{"compound": "reaction Ir(C2H4)2(acac)* → Ir(CH3C(O)CC(CH3)O)(C2H4)2* + H* on Ir(211) precovered with 6.6 CH3 per nm²", "system": "1.82 nm² cell, acac: acetylacetonate", "method": "harmonic transition-state theory on rev-vdW-DF2", "remark": "this method missed its lab check on clean surfaces' barriers; the barrier may be far too high, as the path may not begin at the reactant's lowest pose; DFT didn't follow the whole path; may be too fast, as any rise to the separated fragments isn't counted", "log10 kf(200 °C) in s⁻¹": -2.6, "log10 kf(300 °C) in s⁻¹": -0.1, "log10 kf(400 °C) in s⁻¹": 1.7, "log₁₀ of the reaction probability per gas-surface collision at 300 °C, without blocking by the layer": -12.4}
{"compound": "clean Ru(0001) surface", "system": "gain peak (mostly the symmetric C-H stretch of CH2 bonded to C and three Ru) in the infrared difference spectrum (after less before, reacting groups only, field normal to the surface, 20 cm-1 line width) of the step ZnEt2 → ZnEt* + Et*, A_cell = 1.0 nm²", "method": "r²SCAN+rVV10", "remark": "such values missed their lab check in r2SCAN+rVV10; the product may have lower forms", "harmonic normal-mode frequency [1/cm]": 2374}
{"compound": "amorphous In-Ga-Zn-O (In:Ga:Zn = 1:2:1)", "system": "Ga atom (bonded to 5 O; to 4 O without the defect; 2.43 Å from the defect) at interstitial H (charge +1; as a hydroxyl; nearest metals Ga at 2.4 Å, Ga at 2.4 Å, Zn at 2.6 Å, Zn at 2.7 Å and In at 2.8 Å)", "method": "LAK on r²SCAN geometries", "remark": "such values missed their lab check; a learned potential made the glass", "nuclear quadrupole coupling constant C_Q of ⁷¹Ga [MHz]": 20.2}
{"compound": "clean Co(0001) surface", "system": "surface Co atom (bonded to 9 Co, and to Zn of the adsorbate; level with the adsorbate-free surface's top heavy atom; one of 3 alike) beside the adsorbed product of the step ZnEt* → Zn* + Et* (earlier: ZnEt2 dissociates at its bond to Et), adsorbed at an areal density of 1.19/nm²", "method": "r²SCAN ΔSCF on r²SCAN+rVV10 geometries", "remark": "its lab check passed, but had no case like this; the product may have lower forms; about the mean of a spin-split line", "ΔBE(Co 2p3/2) vs. the substrate peak [eV]": -0.05, "Co 2p3/2 BE shift from the substrate line (initial-state part only) [eV]": -0.11, "final-state contribution to the Co 2p3/2 core-level shift relative to the substrate peak [eV]": 0.06}
{"compound": "unsaturated bond on a Si atom bonded to three C atoms, close to the interface of Al2O3 on 4H-SiC(0001)", "system": "0.8 Å into the 4H-SiC from interface 1, the Si face, (0001), of 4H-SiC against Al2O3, total charge 0, reaction: Si• + NH3 → Si-NH2 + H", "method": "LC-ωPBE", "remark": "one path at one site in one model; an end point may not be fully relaxed; the climb out of an intermediate well exceeds this barrier; more than one step, with one saddle converged; not checked against measurements", "backward barrier [eV]": 1.45}
{"compound": "monoclinic HfO2", "system": "Ta_Hf-Y_Hf, charge +1, spin 1/2, about C1 symmetry, nucleus: O with 3 Hf at 2.03 to 2.15 Å, 2.76 Å from the atom with the most spin", "method": "hybrid DFT (HSE06)", "oxygen-17 hyperfine interaction tensor eigenvalue closest to zero [MHz]": 0.06, "¹⁷O A-tensor eigenvalue of intermediate magnitude [MHz]": 0.41, "¹⁷O principal hyperfine coupling constant (largest in magnitude) [MHz]": -28.8, "core spin-polarisation contribution to A_iso(¹⁷O) [MHz]": 8.13}
{"compound": "surface reaction Al(CH3)2Cl* → Al(CH3)2* + Cl* on aluminum-terminated Al3Ta(110) precovered with 3.6 N(CH3)2/nm²", "system": "lateral cell area: 1.4 nm²", "method": "RPBE//rev-vdW-DF2", "remark": "the layer rearranges into a higher form than its reference, and a lower one may exist; the reactant is unbound in this method, so this means little", "activation energy from the adsorbed reactant [eV]": 0.46}
{"compound": "amorphous In-Ga-Zn-O (In:Ga:Zn = 3:1:1)", "system": "Zn atom (bonded to 4 O at 1.89 to 2.03 Å), no defects, quench #6", "method": "DFT (r2SCAN)", "remark": "such values missed their lab check; a learned potential made the glass", "⁶⁷Zn quadrupolar coupling constant C_Q [MHz]": 28.0, "electric-field-gradient (EFG) asymmetry η": 0.85}
{"compound": "Mo2C", "space_group": "Pbcn", "system": "Au_i center", "method": "DFT (r2SCAN)", "remark": "not checked against measurements", "dissolution energy of Au, referenced to bulk Au [eV]": 6.67}
{"compound": "amorphous In-Zn-O with In:Zn = 1:1", "system": "O atom (bonded to 2 In and 2 Zn at 1.99 to 2.17 Å), no defects, quench #6", "method": "DFT (r2SCAN)", "remark": "such values missed their lab check; a learned potential made the glass; the sign means little, as η is near 1", "oxygen-17 quadrupolar coupling C_Q [MHz]": -2.72, "electric-field-gradient (EFG) asymmetry η": 0.98}
{"compound": "a single Fe adatom on Ag(100)", "method": "DFT (PBEsol)", "remark": "the same calculation in r2SCAN+rVV10 missed its lab check on barriers", "Ed (hopping, easiest direction) [eV]": 0.791, "energy barrier for the exchange mechanism with a surface atom [eV]": 0.499}
{"compound": "cubic Sc2O3", "system": "F_O-N_O, global-minimum configuration found for each charge state", "method": "DFT (r2SCAN)", "remark": "one charge would lose its carrier to a band; not checked against measurements", "(0/−) defect level above the top of the valence band [eV]": 4.70, "pressure coefficient of ε(0/-1) − EV [meV/GPa]": 20, "∂(E_CBM − ε(0/-1))/∂P [meV/GPa]": -12}
{"compound": "4H-SiC", "space_group": "P6_3mc", "system": "gallium incorporated on the silicon sublattice adjacent to vanadium incorporated on the silicon sublattice, 4H polytype, charge 0, on the Si site with 4 C at 1.89 to 1.90 Å and the Si site with 4 C at 1.88 to 1.89 Å, atom: V with 4 C at 1.87 to 1.94 Å, part of the defect", "method": "r²SCAN ΔSCF", "remark": "such values missed their lab check, which had only other elements", "core-level shift of the V 2p binding energy, referenced to vanadium (V) substituting for Si in charge state +1 [eV]": -0.53, "initial-state part of the V 2p shift relative to vanadium (V, which isn't a vacancy) on Si's site at charge +1 [eV]": -0.50, "ΔEFS of the V 2p core-level binding-energy shift relative to vanadium (V) on Si's site, q = +1 [eV]": -0.03}
{"compound": "V_O + S near the interface of a-HfO2 on a-In3GaZn2O8", "system": "distance from interface 1 into the amorphous HfO2: 0.1 Å", "method": "DFT (r2SCAN)", "remark": "one site in one model; shallow levels aren't counted; the defect moves or rebonds away from this site; includes a wider rearrangement of the stack; a more oxidized form may be more stable; its depth differs with its charge", "stable defect charge at EF − EV = 0, with EV that of a-In3GaZn2O8 [e]": 6}
{"compound": "α-cristobalite SiO2(101) with 4.9 single silanols per nm²", "system": "C atom (in C5H14InO; bonded to 3 H and C; one of 2 alike) of reacted InMe2(OiPr) (turned into C5H14InO (with H from the slab, on O)), coverage 0.61 per nm²", "method": "HSE06 ΔSCF on r²SCAN+rVV10 geometries", "remark": "not checked against measurements; other products may be lower", "core-level C 1s binding-energy shift (relative to C bonded to 3 H and C in gaseous InMe2(OiPr), a mean over 2 such atoms) [eV]": 0.74}
{"compound": "Pd2Si", "space_group": "P-62m", "system": "titanium diffusing by the vacancy mechanism, on the Pd sublattice, in a pair with one Pd vacancy", "method": "DFT (r2SCAN)", "remark": "not checked against measurements; activation energies built on it missed their lab check", "Em in the (001) plane [eV]": 1.32, "energy of the highest solute–vacancy exchange transition state above the lowest-energy solute–vacancy pair [eV]": 1.32}